{"compound": "(Al, Nb) co-doped Ruddlesden-Popper Sr3Ti2O7 (1 Al and 1 Nb on Ti sites per 2 formula units)", "system": "lowest arrangement found, stress-free, space group Amm2, the ideal Ruddlesden-Popper cell's axes a ≤ b, single domain at 0 K and fixed strain", "method": "PBEsol", "remark": "the same calculation in r2SCAN+rVV10 missed its lab check", "directionally averaged static relative permittivity εr": 53.8, "static dielectric constant ε0 in the a direction": 69.9, "static permittivity εb": 69.9, "zero-frequency relative permittivity for E ∥ c": 21.6}
{"compound": "decomposition of adsorbed Si(CH3)2(CHCH2) to adsorbed Si(CH3)(CHCH2) and adsorbed CH3 on the Cu(111) surface", "method": "harmonic transition-state theory on r²SCAN+rVV10//rev-vdW-DF2", "remark": "the same calculation in rev-vdW-DF2 missed its lab check on barriers", "log10 of the forward rate constant in s⁻¹ at 200 °C": -0.2, "log10 of the forward rate constant in s⁻¹ at 300 °C": 2.2, "log10 of the forward rate constant in s⁻¹ at 400 °C": 3.8, "log10 of the reverse rate constant in s⁻¹ at 300 °C, per site at unit coverages": 8.4}
{"compound": "RuCl4 adsorbed on Ru/Si-terminated CsCl-type RuSi(110)", "method": "rev-vdW-DF2", "ΔZPE of adsorption [eV]": 0.04, "net adsorbate charge (Bader partitioning of the electron density) [e]": -1.38, "ΔΦ upon adsorption (1 adsorbate per 0.97 nm²) [eV]": 0.33, "largest harmonic frequency of the adsorbed species [cm^-1]": 302}
{"compound": "polar orthorhombic (Pca21) Hf0.5Zr0.5O2 with Ge on 3.12% of the cation sites", "system": "stress-free, one quasi-random Zr16Hf15GeO64 cell, single domain, axis 1 the long one and 3 along the polarization as counted from fluorite", "method": "LDA", "remark": "not checked against measurements", "elastic stiffness coefficient c11 (Voigt notation) [GPa]": 393, "elastic stiffness coefficient c22 (Voigt notation) [GPa]": 399, "elastic stiffness coefficient c33 (Voigt notation) [GPa]": 389, "elastic stiffness coefficient c23 (Voigt notation) [GPa]": 137, "elastic stiffness coefficient c13 (Voigt notation) [GPa]": 126, "elastic stiffness coefficient c12 (Voigt notation) [GPa]": 158}
{"compound": "a regular Si-Si bond with added H near the interface of SiO2 on Si(001) (model 3)", "system": "1.6 Å into the Si from interface 1", "method": "HSE06", "remark": "one site in one model; the passivant doesn't stay bonded at the defect; the defect moves or rebonds away from this site; not checked against measurements", "energy of passivation with H2 molecules as the source or sink of atoms (EF midway between the Si VBM and CBM, negative if exothermic) [eV]": 0.51}
{"compound": "amorphous InGaZnO_x (In/Ga/Zn molar ratio 2/1/3)", "system": "Zn atom (bonded to 5 O; to 6 O without the defect; 2.53 Å from the defect) at an O vacancy (charge +2; the missing O was bonded to 1 In, 1 Ga and 2 Zn; nearest metals Zn at 1.8 Å, In at 2.1 Å, Zn at 2.5 Å, Ga at 2.7 Å and Zn at 3.1 Å)", "method": "r2SCAN", "remark": "not checked against measurements; a learned potential made the glass; includes a lasting rearrangement of the glass; without the cell's charged background, about 0.2 eV higher per unit of positive charge; with the core hole its sign may differ", "initial-state ΔBE(Zn 1s) vs. the Zn mean in the defect-free film [eV]": 0.12, "Zn 1s binding energy shift in the initial-state approximation, relative to the same atom without the defect [eV]": 0.60}
{"compound": "acidic hydrolysis of the Si-Si bond of Si(SiH3)2(OH)-SiH3 (Si cluster model) by H3O⁺(aq)", "system": "reactants plus 3 explicit H2O, etchant conc. 1 M, direct non-adduct route", "method": "ωB97M-V/C-PCM//B3LYP-D4", "remark": "this method missed its lab check; the change with temperature is unreliable; probably too high, as the hydronium must stay beside the bond", "log10(k_Eyring/s⁻¹) per bond at 80 °C with 1 mol/L etchant": -16.3, "log10(k_Eyring/s⁻¹) per bond at 160 °C with 1 mol/L etchant": -13.0}
{"compound": "amorphous InGaZnO_x (In/Ga/Zn molar ratio 1/2/1)", "system": "O atom (neighbours Ga at 1.85 Å (which has 4 O), Ga at 1.86 Å (4 O), Ga at 1.88 Å (5 O); 2.97 Å from the defect) at an O vacancy holding one H (charge +1; as H on metal; the missing O was bonded to 3 Ga; nearest metals Ga at 1.9 Å, Ga at 2.3 Å, Ga at 2.3 Å, Zn at 2.5 Å and Ga at 3.4 Å)", "method": "HSE06 ΔSCF on r²SCAN geometries", "remark": "not checked against measurements; a learned potential made the glass; without the cell's charged background, about 0.2 eV higher per unit of positive charge", "XPS chemical shift ΔEb of the O 1s level relative to its mean in the defect-free film [eV]": 0.37}
{"compound": "c-In2O3", "system": "Li_In center, charge -2, C2 symmetry, atom: the defect's Li, with 6 O as neighbours", "method": "HSE06 at r²SCAN's lattice", "highest single-atom vibrational wavenumber with all other atoms frozen [cm^-1]": 296}
{"compound": "the gas-phase reaction Ru(EtCp)(dmpd) + Si(OH)(NH2)3 → Ru(OSi(NH2)3)(EtCp) + Hdmpd", "system": "second reactant: a molecular model of a silanol on nitride; surface modeled: silicon nitride; Hdmpd: 2,4-dimethyl-1,3-pentadiene, dmpd: 2,4-dimethylpentadienyl", "method": "transition-state theory with Eckart tunneling on PW6B95-D3(BJ)//ωB97X-D3(BJ)", "remark": "not checked against measurements; part of the path wasn't followed, so the barrier may be higher", "log₁₀ of the rate coefficient in cm³ molecule⁻¹ s⁻¹ at 100 °C in the high-pressure limit": -27.5, "log₁₀ of the rate coefficient in cm³ molecule⁻¹ s⁻¹ at 200 °C in the high-pressure limit": -25.2, "log₁₀ of the rate coefficient in cm³ molecule⁻¹ s⁻¹ at 300 °C in the high-pressure limit": -23.7, "log₁₀ of the rate coefficient in cm³ molecule⁻¹ s⁻¹ at 400 °C in the high-pressure limit": -22.6}
{"compound": "gas-phase reaction V(SiMe3)4 → V(SiMe3)3 + SiMe3", "method": "a collision-limit estimate on PBE0-D3(BJ)", "remark": "not checked against measurements", "log10 of an upper bound on the high-pressure rate constant in s⁻¹ at 200 °C": 1.1, "log10 of an upper bound on the high-pressure rate constant in s⁻¹ at 300 °C": 4.3, "log10 of an upper bound on the high-pressure rate constant in s⁻¹ at 400 °C": 6.5}
{"compound": "OH-terminated amorphous SiO2 (4.1 OH nm⁻²)", "system": "band of the torsion of OH bonded to Si (mixed with the bend of OH bonded to Hf and Si; one mode per cell) at the reacting site before the step O-H* + (O)2HfCl2* → (O)3HfCl* + HCl (earlier: HfCl4 binds at O-H and loses Cl as HCl, then the grafted group loses Cl as HCl to another O-H), simulation cell of 1.5 nm²", "method": "PBEsol", "remark": "not checked against measurements; one small patch, and a learned potential made the glass", "out-of-plane IR intensity per cell [km/mol]": 0.0}
{"compound": "gas-phase reaction BH2(iBu) → BH3 + Me2C=CH2", "method": "CCSD(T)//PBE0-D3(BJ)", "remark": "not checked against measurements", "ΔH(298 K) of reaction [kJ/mol]": 117.3}
{"compound": "Mo(110)/w-Al0.67Sc0.33N(0001)/Mo(110) capacitor in short circuit", "system": "8 cation planes thick, ordered alloy with zigzag chains of the rarer cation, bcc Mo strained to fit the film, abrupt single-domain model, with 2/3 N added for each outermost cation at its top interface, polarized away from the top interface, at the interface that the polarization points away from", "method": "r²SCAN+rVV10", "remark": "not checked against measurements; an electrode reconstructed", "number of contacts per unit area between film N and electrode Mo atoms [per nm²]": 47.0, "length of the shortest contact between nitrogen in the film and molybdenum in the electrode [Å]": 1.93, "mean separation of film N and electrode Mo atoms in contact across the interface [Å]": 2.13, "number of contacts per unit area between film Al and electrode Mo atoms [per nm²]": 8.4, "length of the shortest contact between aluminum in the film and molybdenum in the electrode [Å]": 2.72, "mean separation of film Al and electrode Mo atoms in contact across the interface [Å]": 2.98}
{"compound": "θ-TaN(0001), with a full layer of NH in the places of the next N", "system": "HfCl4 adsorbed, supercell area of 0.89 nm²", "method": "r²SCAN+rVV10", "remark": "its electronic state is in doubt", "shortest distance from the molecule's Hf to the surface's N [Å]": 2.28, "shortest distance from the molecule's Cl to the surface's H [Å]": 2.30, "Δd_max(Hf–Cl)/d0 upon adsorption [%]": 7, "net Bader charge of the adsorbed molecule [e]": -0.19}
{"compound": "EtCpH adsorbed on Ir(211)", "system": "EtCpH: 1-ethylcyclopentadiene", "method": "optB88-vdW//rev-vdW-DF2", "remark": "the same calculation in rev-vdW-DF2 missed its lab check", "adsorption energy E_ads (negative = bound) [eV]": -3.39, "E_f (vs. CH4(g), H2(g)) [eV]": 3.69}
{"compound": "amorphous InGaZnO_x (In/Ga/Zn molar ratio 1/1/2)", "system": "O atom (bonded to 2 In and 2 Zn; 3.36 Å from the defect) at an O vacancy (charge +2; the missing O was bonded to 1 Ga and 2 Zn; nearest metals Zn at 2.4 Å, Zn at 2.5 Å, Ga at 3.0 Å, Zn at 3.6 Å and Zn at 3.6 Å)", "method": "r2SCAN", "remark": "not checked against measurements; a learned potential made the glass; without the cell's charged background, about 0.2 eV higher per unit of positive charge; with the core hole its sign may differ", "initial-state ΔBE(O 1s) vs. the O mean in the defect-free film [eV]": -0.42, "O 1s binding energy shift in the initial-state approximation, relative to the same atom without the defect [eV]": 0.14}
{"compound": "a-Si3N4 surface bearing 4.3 NH2 groups and 4.3 NH groups per nm²", "system": "reaction N-[C6H12BO2]* + MoCl5 → N-MoCl4* + [C6H12BO2]Cl at a full inhibitor layer of pinacolborane (bound by HBpin + H* → BC6H12O2* + H2; 1.7 per nm²), less one molecule per cell,, A = 1.16 nm², P = 10 Pa", "method": "transition-state theory on rev-vdW-DF2//r²SCAN+rVV10", "remark": "not checked against measurements; its edge-sharing tetrahedra may be unusually reactive; one patch of a glass that a learned potential made; the slab has a lower form; with estimated vibrations", "common logarithm of the net per-site reaction rate in s⁻¹ at 250 °C, competition from other reactions ignored": -19.6, "common logarithm of the net per-site reaction rate in s⁻¹ at 400 °C, competition from other reactions ignored": -15.8, "common logarithm of the net per-site reaction rate in s⁻¹ at 550 °C, competition from other reactions ignored": -13.4}
{"compound": "TiN(100) (clean surface)", "system": "bis(cyclopentadienyl)ruthenium adsorbed on a full inhibitor layer of acetylacetone (enol) (bound by Hacac → C5H7O2* + ½ H2; 3.4 per nm²), supercell area of 1.78 nm²", "method": "rev-vdW-DF2//r²SCAN+rVV10", "remark": "not checked against measurements", "ΔE_ads for the molecularly adsorbed state (negative = stable) [eV]": -0.51}
{"compound": "H-loss channel forming SiH2(NC4H8)⁻ in DEA to gaseous SiH3(NC4H8)", "system": "ligand: pyrrolidino", "method": "B2GP-PLYP-D3(BJ)//ωB97X-D3(BJ)", "remark": "not checked against measurements", "thermodynamic threshold (T = 0 K) [eV]": 2.67}
{"compound": "La,H-codoped polar orthorhombic ZrO2 (Pca2₁) with La on 6.25% of cation sites and H on 3.12% of anion sites", "system": "cell and ions relaxed to zero stress, single Zr30La2O62H2 SQS cell", "method": "r²SCAN+rVV10", "remark": "not checked against measurements", "bulk modulus K (VRH) [GPa]": 197, "G_VRH [GPa]": 100}
{"compound": "rutile TiO2 with 1 Sn for Ti in 8 formula units", "system": "(110) film clamped to the lattice of IrO2, space group P1", "method": "HSE06 on r²SCAN+rVV10 geometries", "remark": "not checked against measurements", "calculated band gap [eV]": 3.66}
{"compound": "the gas-phase abstraction Ni(EtCp)2 + H → Ni(cyclo[C(CH2CH2)CHCHCHCH])(EtCp) + H2", "method": "ωB97X-D3(BJ)", "remark": "spin-contaminated", "activation entropy ΔS‡ at 298 K and 1 bar for the doublet pathway from isolated reactants [J/(mol K)]": -102.7, "ZPE correction to the doublet barrier height measured from the isolated reactants [kJ/mol]": -6.9}
{"compound": "amorphous InGaZnO_x (In/Ga/Zn molar ratio 1/3/6)", "system": "O atom (bonded to 1 In, 1 Ga and 1 Zn; 3.62 Å from the defect) at interstitial H (charge -1; as a hydroxyl; nearest metals Ga at 2.4 Å, Zn at 2.6 Å, In at 2.7 Å, In at 2.7 Å and Zn at 3.0 Å)", "method": "LAK on r²SCAN geometries", "remark": "such values missed their lab check; a learned potential made the glass; metals trap two of the electrons, and in HSE06 such forms are almost never as stable as charge +1", "¹⁷O NMR quadrupolar coupling parameter C_Q [MHz]": 3.40}
{"compound": "amorphous In-Ga-Zn oxide (In:Ga:Zn = 2:1:2)", "system": "O atom (neighbours Ga at 1.88 Å (which has 4 O), Zn at 2.07 Å (4 O), In at 2.25 Å (6 O), In at 2.37 Å (5 O); 2.31 Å from the defect) at an O vacancy (charge +2; the missing O was bonded to 2 In and 1 Zn; nearest metals In at 2.1 Å, In at 2.4 Å, Zn at 2.7 Å, Ga at 3.1 Å and Zn at 3.4 Å)", "method": "HSE06 ΔSCF on r²SCAN geometries", "remark": "not checked against measurements; a learned potential made the glass; without the cell's charged background, about 0.2 eV higher per unit of positive charge", "XPS chemical shift ΔEb of the O 1s level relative to its mean in the defect-free film [eV]": 0.59}
{"compound": "gas-phase reaction SnMe3(nBu) → SnHMe3 + C4H8", "system": "C4H8: 1-butene", "method": "ωB97M-V//PBE0-D3(BJ)", "remark": "not checked against measurements", "single-step enthalpy barrier at 298 K [kJ/mol]": 313.3, "one-step free-energy barrier, ΔG‡, at T = 298 K and p = 1 bar [kJ/mol]": 315, "one-step free-energy barrier, ΔG‡, at T = 500 K and p = 1 bar [kJ/mol]": 314, "one-step free-energy barrier, ΔG‡, at T = 700 K and p = 1 bar [kJ/mol]": 314}
{"compound": "wurtzite GaN", "space_group": "P6_3mc", "system": "O_i center, μi = μi(pure element) for every species", "method": "rev-vdW-DF2 with HSE06 band edges", "remark": "a lower state may be missing; not checked against measurements", "defect formation enthalpy with the Fermi energy at midgap [eV]": 1.75, "equilibrium charge state for a mid-gap Fermi level [e]": 0.00}
{"compound": "interstitial H in amorphous InGaZnO4", "system": "mean over 3 sites with 1 Ga around the site, Fermi level at the conduction band minimum, against ½H2", "method": "HSE06", "remark": "a learned potential made the glass; not checked against measurements", "E_f (q = -1, hydride only at q = -1) [eV]": 1.08}
{"compound": "BaAu5", "space_group": "P6/mmm", "system": "r²SCAN geometry", "method": "LAK + Boltzmann transport with a constant mean free path", "remark": "not checked against measurements", "transverse orbital magnetoresistance Δρ/ρ at Bλ = 100 T nm (averaged over three axes) [%]": 3.2, "transverse orbital magnetoresistance Δρ/ρ at Bλ = 1000 T nm (averaged over three axes) [%]": 68, "ordinary (orbital) longitudinal magnetoresistance averaged over three axes at a field–mean-free-path product of 100 T nm [%]": 1.6, "ordinary (orbital) longitudinal magnetoresistance averaged over three axes at a field–mean-free-path product of 1000 T nm [%]": 27}
{"compound": "a-HfO2 with a surface OH coverage of 6.7 per nm²", "system": "reaction O-H* + HfCp(NMe2)3 → O-Hf(C5H5)(NMe2)2* + HNMe2 (HfCp(NMe2)3 = (cyclopentadienyl)tris(dimethylamido)hafnium) at a full inhibitor layer of bis(dimethylamino)dimethylsilane (bound by SiMe2(NMe2)2 + H* → SiC4H12N* + C2H7N; 1.7 per nm²), less one molecule per cell,, supercell area of 1.19 nm²", "method": "ωB97M-V//r²SCAN+rVV10", "remark": "not checked against measurements; one patch of a glass that a learned potential made", "energy change of reaction from isolated reactants to adsorbed products [eV]": -1.76, "ΔE, separated reactants → separated products [eV]": -1.32}
{"compound": "α-Al2O3 (0001) (hydroxylated, bridging OH: 15.3 nm⁻²)", "system": "I atom (in HfI3; bonded to Hf; accepting 2 H bonds from O; one of 3 alike) of the adsorbed product of the step O-H* + HfI4 → O-HfI3* + HI, 0.73 nm⁻² coverage", "method": "r²SCAN ΔSCF on r²SCAN+rVV10 geometries", "remark": "not checked against measurements; the product may have lower forms", "I 3d5/2 binding energy shift relative to I bonded to Hf in gas-phase HfI4 [eV]": -3.06, "I 3d5/2 XPS shift due to initial-state effects, relative to Hf-bound I in HfI4 vapor [eV]": -2.35, "core-hole screening part of the I 3d5/2 CLS relative to I bonded to Hf in an isolated HfI4 molecule [eV]": -0.71}
{"compound": "gas-phase dissociation TeH(SiMe3)⁻ → Te(SiMe3) + H⁻", "method": "ωB97M-V//ωB97X-D3(BJ)", "remark": "not checked against measurements; the ion is at best metastable", "ΔE_diss(0 K) [eV]": 1.67}